Simulation summary

Compound & Space group & Functional & Remark & Result \\
\hline
NbVRh$_4$Sn$_2$ & Cmmm & r2SCAN meta-GGA & not the ground state & average distance between Nb and its 12 nearest neighbours 2.816 Å \\
Nb$_2$MoIn$_9$ & Fmmm & r2SCAN meta-GGA & - & average distance between Nb and its 12 nearest neighbours 3.086 Å \\
TaNbPt2 & C2/m & r2SCAN meta-GGA & - & average distance between Nb and its 12 nearest neighbours 2.842 Å; average distance between Ta and its 12 nearest neighbours 2.846 Å \\